{"compound": "GaAs: GaAs with 1 Te added and 3 As removed, in charge state −1, structure b41fa1", "method": "PBEsol", "energy from the start [eV]": -0.54}
{"compound": "CdAlAsSe", "space_group": "R3m", "method": "r2SCAN+rVV10", "density [g/cm³]": 4.85, "energy above competing phases [meV/atom]": 11, "cohesive energy [eV/atom]": 3.37}